| formula | symmetry | case | functional | peak thermoelectric power factor per relaxation time at 300 K [×10¹⁰ W/(m K² s)] | peak thermoelectric power factor per relaxation time at 600 K [×10¹⁰ W/(m K² s)] | peak thermoelectric power factor per relaxation time at 900 K [×10¹⁰ W/(m K² s)] |
|---|---|---|---|---|---|---|
| ZrSnF6 | Fm-3m | holes | HSE06 + SOC | 14 | 34 | 48 |